Simulation summary

r²SCAN+rVV10 gives one NH3 molecule in organosilicate glass (SiCOH) with CH3/Si = 2/3 (Si$_{27}$C$_{18}$O$_{45}$H$_{54}$ model) (at the bottleneck of one simulation cell, centered 1.89 Å from the nearest atom of the unperturbed glass, shortest guest–host contact H···H 1.87 Å) (remark: not checked against measurements; the glass is a bond-switching model; a lower path may be missing) a barrier to permeation (highest point of the easiest path through the glass, relative to the free gas) of 0.39 eV, a barrier to diffusion (highest point of the easiest path through the glass, relative to the lowest site) of 0.78 eV and a zero-point correction to the barrier to permeation of 0.09 eV.
PBE0-D3(BJ) on r²SCAN+rVV10 geometries gives one NH3 molecule in amorphous SiC:H dielectric whose H atomic fraction is 42% (represented by Si$_{40}$C$_{44}$H$_{60}$) (at the bottleneck of one simulation cell, centered 1.47 Å from the nearest atom of the unperturbed glass, shortest guest–host contact H···H 1.69 Å) (remark: not checked against measurements; the glass is a bond-switching model; a lower path may be missing) a barrier to permeation (highest point of the easiest path through the glass, relative to the free gas) of 0.77 eV and a barrier to diffusion (highest point of the easiest path through the glass, relative to the lowest site) of 1.21 eV.
r²SCAN+rVV10 predicts that one CO molecule in bond-switching model of amorphous SiO$_{2}$ at normal density (one cell, at the bottleneck, ring composition Si10O10, d(center–nearest atom, pristine glass) = 2.5 Å, contact d$_{min}$(O···O) = 2.68 Å) (remark: not checked against measurements; the glass is a bond-switching model) has a barrier to permeation (highest point of the easiest path through the glass, relative to the free gas) of 0.23 eV, a barrier to diffusion (highest point of the easiest path through the glass, relative to the lowest site) of 0.56 eV and a zero-point correction to the barrier to permeation of 0.04 eV.
r²SCAN on r²SCAN+rVV10 geometries predicts that one HF molecule in a-C:H (36 at.% H, C$_{96}$H$_{54}$) (one simulation cell's bottleneck, ring of 17 C atoms, centered 1.6 Å from the closest atom of the pristine glass, closest contact F···H = 1.91 Å) (remark: not checked against measurements; the glass is a bond-switching model) has a barrier to permeation (highest point of the easiest path through the glass, relative to the free gas) of 0.80 eV and a barrier to diffusion (highest point of the easiest path through the glass, relative to the lowest site) of 1.23 eV.
PBE0-D3(BJ) on r²SCAN+rVV10 geometries gives one Xe atom in amorphous silicon oxyfluoride (SiOF) whose F atomic fraction is 7% (represented by Si$_{36}$F$_{8}$O$_{68}$) (at the bottleneck of one cell, in a ring of 10 Si and 10 O atoms, centered 1.17 Å from the nearest atom of the unperturbed glass, shortest contact Xe–F 2.80 Å) (remark: not checked against measurements; the glass is a bond-switching model) a barrier to permeation (highest point of the easiest path through the glass, relative to the free gas) of 1.96 eV and a barrier to diffusion (highest point of the easiest path through the glass, relative to the lowest site) of 2.25 eV.
r²SCAN on r²SCAN+rVV10 geometries gives one NO molecule in phosphosilicate glass (PSG) with P:Si = 1:8 (Si$_{32}$P$_{4}$O$_{74}$ model) (one cell's permeation bottleneck, inside a 12 Si/1 P/13 O ring, center 2.22 Å from the nearest original glass atom position, tightest contact 2.51 Å from O to O) (remark: not checked against measurements; the glass is a bond-switching model; the search can miss sites where the gas takes an electron or reacts) a barrier to permeation (highest point of the easiest path through the glass, relative to the free gas) of 0.79 eV and a barrier to diffusion (highest point of the easiest path through the glass, relative to the lowest site) of 0.92 eV.
r²SCAN on r²SCAN+rVV10 geometries gives one Xe atom in BPSG with an atomic ratio B:P:Si = 3:2:14 (modeled as Si$_{28}$B$_{6}$P$_{4}$O$_{75}$) (bottleneck ring of one model cell (7 Si, 1 B, 3 P, 11 O), center-to-nearest-atom distance 2.22 Å in the undisturbed glass, minimum contact distance 2.84 Å (Xe···O)) (remark: not checked against measurements; the glass is a bond-switching model) a barrier to permeation (highest point of the easiest path through the glass, relative to the free gas) of 1.96 eV and a barrier to diffusion (highest point of the easiest path through the glass, relative to the lowest site) of 1.72 eV.
r²SCAN+rVV10 gives one H2 molecule in amorphous Si$_{36}$N$_{22}$C$_{28}$H$_{54}$ (SiCN:H, [H] = 39 at.%) (at the bottleneck of one simulation cell, centered 2.03 Å from the nearest atom of the unperturbed glass, shortest guest–host contact H···H 2.22 Å) (remark: not checked against measurements; the glass is a bond-switching model) a barrier to permeation (highest point of the easiest path through the glass, relative to the free gas) of 0.04 eV, a barrier to diffusion (highest point of the easiest path through the glass, relative to the lowest site) of 0.15 eV and a zero-point correction to the barrier to permeation of 0.07 eV.